Simulation summary

Calculations on the aqueous half-reaction [TiOCl2(OH)2]²⁻ + H2O + H⁺ + e⁻ ⇌ [TiCl2(OH)3(H2O)]²⁻ with ωB97M-V/C-PCM//B3LYP-D4 with no outer waters (remark: the same calculation in ωB97M-V/SMD missed its lab check) yield an E⁰ vs. standard hydrogen electrode of -0.32 V.

With HSE06, we obtain for Hf on Ge's site next to Si on Ge's site in α-quartz GeO2 (space group P3121) (charge +1, spin 1/2, about C1 symmetry, nucleus: O with 1 Ge at 1.74 Å and 1 Hf at 1.91 Å, 3.1 Å from the atom with the most spin) (remark: HSE06, which gave the structure, may spread the hole too far) an oxygen-17 hyperfine interaction tensor eigenvalue closest to zero of 2.93 MHz, an intermediate-magnitude principal value of the ¹⁷O hyperfine tensor of 3.39 MHz, a principal component of A(¹⁷O) with the largest absolute value of -22.8 MHz and a core-polarisation term of the isotropic ¹⁷O HFCC of 7.53 MHz.

With rev-vdW-DF2 on r²SCAN+rVV10 geometries, we obtain for the reaction Si-O + HBr → Si-Br + H-O of one molecule with one Si-O bond in BPSG with an atomic ratio B:P:Si = 3:2:14 (modeled as Si28B6P4O75) (for one representative 1.63 Å Si–O bond, attacked Si coordinated by 4 O, leaving O by 2 Si, Si–O–Si angle 141°) (remark: the same calculation in r2SCAN+rVV10 missed its lab check on reaction energies; the glass is a bond-switching model) a net reaction energy E_rxn (reference: molecule in vacuum and empty glass matrix, negative values favorable) of 0.72 eV.

Calculations on cubic BeSe (space group No. 216) (shear plane (111), shear direction [1-10], remaining stresses zero) with r²SCAN yield a minimum Be–Se distance at maximum stress among atoms that are neighbors in the unstrained crystal of 2.18 Å and a length of the longest original Be–Se bond at the stress maximum of 2.42 Å.

Calculations on an extra Cd atom in amorphous Si3N4 (charge 0, mean over cells' lowest sites) with r²SCAN (remark: not checked against measurements; a learned potential made the glass; the guest binds to a flaw of the glass in some cells) yield an incorporation energy with respect to bulk Cd of 1.15 eV and an E_sol (ref. free Cd atom) of 0.08 eV.

With r²SCAN with HSE06 band edges, we obtain for gold at an interstitial site in β-MoSi2 (space group No. 180) (Δμi = 0 for all elements, relative to the elemental phases) (remark: an unsure finite-size correction; a lower state may be missing; not checked against measurements) a defect formation energy at mid-gap of 6.54 eV and a most stable charge state with the Fermi level at midgap of 1 e.

With HSE06 on r²SCAN+rVV10 geometries, we obtain for polar orthorhombic (Pca21) Hf0.75Zr0.25O2 with Sr on 3.12% of the cation sites and compensating vacancies on 1.56% of the O sites (stress-free, one quasi-random Hf23Zr8SrO63 cell, uniform polarization reversal through the tetragonal structure) a calculated band-gap energy (at the transition state) of 5.35 eV.

Calculations on the recoil ejection of O from the surface of bare Cu2O(111) (kick along the outward normal to the O atom, which has 3 O-Cu bonds to the surface and lies 0.01 Å below the highest atom, 1.24 nm² cell at 0 K) with HSE06 on r²SCAN geometries (remark: not checked against measurements) yield an unrelaxed removal energy of neutral O (all atoms fixed) of 6.21 eV.

Calculations on gallium on the lanthanum site in hexagonal La2O3 (space group No. 164) with r²SCAN yield a net atomic charge of Ga from Bader analysis, defect charge state +2 of 1.89 e, a net atomic charge of Ga from Bader analysis, defect charge state 0 of 1.89 e and a net atomic charge of Ga from Bader analysis, defect charge state -2 of 0.70 e.

Calculations on Sr-doped, O-deficient Pca2_1 Hf0.5Zr0.5O2 with Sr on 3.12% of cation sites and O vacancies on 1.56% (charge-compensating) plus 3.12% (uncompensated) of the O sites (mechanically free, single Zr16Hf15SrO61 SQS, monodomain, long axis as 1, polarization as 3, sign of P taken from the fluorite reference) with PBEsol (remark: not checked against measurements) yield an elastic stiffness coefficient c44 (Voigt notation) of 78 GPa, an elastic stiffness coefficient c55 (Voigt notation) of 77 GPa and an elastic stiffness coefficient c66 (Voigt notation) of 112 GPa.

Calculations on a Zn atom (with a share of the trapped electrons; neighbours O at 1.93, 2.08 and 2.11 Å; nearest metal Ga at 2.39 Å; 1.62 Å from the defect) at an O vacancy with one H 2.4 Å away (charge -1; as H on metal; the missing O was bonded to 1 Ga and 2 Zn; the metals nearest to the vacant site are Ga at 1.4 Å, Zn at 1.6 Å, Zn at 1.7 Å, Ga at 3.3 Å and Ga at 3.4 Å) in amorphous Ga-Zn oxide (Ga:Zn = 1:1) with r²SCAN (remark: such values missed their lab check; a learned potential made the glass; metals trap two of the electrons) yield a ⁶⁷Zn quadrupole coupling C_Q (eQV_zz/h) of -27.4 MHz and a quadrupolar asymmetry parameter ηQ of 0.32.

With LDA, we obtain for the tetragonal polymorph of Hf0.5Zr0.5O2 (P42/nmc) with 3.12% of its cation sites taken by Sc and 3.12% by P (zero pressure, one Hf15Zr15ScPO64 SQS) (remark: the same calculation in r2SCAN+rVV10 missed its lab check) an energy above the polar orthorhombic phase (Pca2_1) of -31.8 meV per formula unit.